DFT results

## first transition state in the aqueous cleavage of the In-O bond of [In(OH)3-OSi(OH)3]⁻ (a cluster model of a silicate of In) by H3PO4, 3 further explicit waters, etchant at 1 mol/L, a path on which the metal first binds the new group; at this point: In-O forms and In-O breaks
ωB97M-V/SMD//B3LYP-D4 results
In-O Wiberg bond order (bond to the leaving group): 0.44
intrinsic atomic orbital charge on the central In: 1.52 e
intrinsic atomic orbital charge on the leaving O: -1.04 e
In-O Wiberg bond order (forming bond): 0.27